We ran MS-B86bl on OsRuN₄ (space group P2/m) (1/1 superlattice) and found that its mean atomic volume is 9.1 Å^3/atom.

When Nb₆TeS (space group F4₁32) (2/2 superlattice) is calculated with r²SCAN+SOC, the density of states within about 0.4 eV of the Fermi energy is 0.562 states/eV per atom.

We ran WC on BaAu₂Ga₂ (space group P4/nmm) and found that its mean atomic volume is 22.2 Å^3/atom.

When Sr₂FeCuO₄ (space group C2/m) (2/2 superlattice) is calculated with DFT-r2SCAN (remark: not the ground state), the ΔH_f is -2.10 eV per atom.

When HfTiW₄N₂ (space group P4mm) (1/1 superlattice) is calculated with HSEsol, the calculated E_gap is 0.00 eV.

We ran PET-OMat-S (machine-learned potential) on SnSiC (space group I-4m2) and found that its mean atomic volume is 17.0 Å^3/atom.

We ran SevenNet-l3i5 (machine-learned potential) on Mg2Y3Zn (space group P-3m1) and found that its bulk modulus B is 45 GPa.

We ran r²SCAN+SOC on MgHfZrIn (space group Pmma) (1/1 superlattice) (remark: doubtful: it includes the strain energy of another functional's geometry) and found that its ΔH_f is -0.18 eV per atom.